DFT results

Tl2Ac2SnTe5 (Cm); DFT-HSE06; computed least direct gap 1.85 eV
PbHfS$_{3}$ (#161); r2SCAN+rVV10; density 6.78 g/cm³; energy above competing phases 69 meV/atom; cohesive energy 5.10 eV/atom [lab value: PbHfS3 (orthorhombic, Pnma): density = 6.84 g/cm³ (X-ray density)]
CdI2-type calcium iodide; DFT-r2SCAN; formation energy -1.9 eV/atom [lab value: formation enthalpy = -535 kJ/mol (298 K)]
Cs$_{3}$(PF$_{6}$)$_{2}$I (#167); r2SCAN+rVV10; bulk modulus 15 GPa
NOF$_{3}$ (nitrogen oxide trifluoride) (#160); DFT-HSE06; computed band gap 7.9 eV
LiPdAl$_{2}$ (#225); DFT-r2SCAN; least plasma energy over polarisations 7.27 eV; share of sunlight that a flat surface absorbs 34 %; plasmonic quality −ε1/ε2 at 633 nm 0.34; reflectance at 633 nm 32 %; transmittance of daylight through a film 10 nm thick 61 %; contrast of the reflectance between polarisations at 633 nm 0 points
YbNi$_{2}$Al$_{3}$ (#191); DFT-r2SCAN; density 6.58 g/cm³; energy above competing phases 47 meV/atom; cohesive energy 4.25 eV/atom; states at Fermi level 1.03 per eV per atom
LiBaBr$_{3}$ (#40); DFT-HSE06; computed least direct gap 5.49 eV